## Co8AgLi7C32O32 (111) surface in #8, no spin
DFT (r2SCAN) results
surface energy: 0.1 J/m²

## orthorhombic indium(III) molybdate
DFT (r2SCAN) results
net magnetic moment: 0.0 μB per atom

## alpha-zinc(II) sulfate (021) surface
DFT (r2SCAN) results
surface energy: 0.5 J/m²

## Ca2C3H3IBr3 in #147
DFT (r2SCAN) results
formation energy: -1.2 eV per atom

## AlNb3C2 in #194
DFT (r2SCAN) results
shear modulus: 148 GPa
Young's modulus: 361 GPa

## AlGaMgO4 in #74, compare: structure
BEEF-vdW against the same structure relaxed again results
energy in BEEF-vdW above the lower structure in its try's report: 35 meV per atom

## SnAl2CuSiAs5 in #1
DFT (r2SCAN) results
density: 4.64 g/cm³
energy above competing phases: 20 meV/atom
cohesive energy: 3.62 eV/atom

## ZnAg15SiP15N32 in #82
DFT (PBEsol) results
calculated band gap: 1.9 eV

## Sc3WRu4 in R-3m, (10-11) surface
DFT (r2SCAN) results
surface energy: 2.5 J/m²

## Ti16C5N3 in Cm
DFT (r2SCAN) results
bulk modulus: 166 GPa

## HfZrCo2Al8Sb4 in I4/mmm, no spin
DFT (r2SCAN) results
formation energy: 0.0 eV per atom

## In4MgTe4 in #12
r2SCAN+rVV10 results
shear modulus: 14 GPa
Young's modulus: 35 GPa

## Pt7Ni3Co5 in #65
DFT (r2SCAN) results
volume: 13 Å³ per atom

## phosphorus(III) oxide (001) surface in #4
r2SCAN+rVV10 results
surface energy: 0.1 J/m²

## lutetium orthoarsenate in #63
hybrid DFT (HSE06) results
calculated band gap: 5.6 eV

## CuAl3 in P4/mmm
DFT (r2SCAN) results
shear modulus: 59 GPa
Young's modulus: 150 GPa

## Bi2Ca2O7 in #15
DFT (r2SCAN) results
net magnetic moment: 0.0 μB per atom

## Na2SrC3 in I4/mmm
DFT (r2SCAN) results
volume: 15 Å³ per atom

## MoCu2O4 in #125
DFT (r2SCAN) results
volume: 13 Å³ per atom

## CaMg3S4 in Pmn21
hybrid DFT (HSE06) results
formation energy: -1.7 eV per atom

## beryllium molybdate in #82
hybrid DFT (HSE06) results
calculated least direct gap: 5.62 eV
calculated band gap with spin-orbit coupling: 5.62 eV

## InSe2H in #33
r2SCANh results
volume: 25 Å³ per atom

## W2RbO6 in #65
DFT (r2SCAN) results
net magnetic moment: 0.0 μB per atom

## ordered PdIn0.5Ga0.5 in #123
DFT (r2SCAN) results
formation energy: -0.6 eV per atom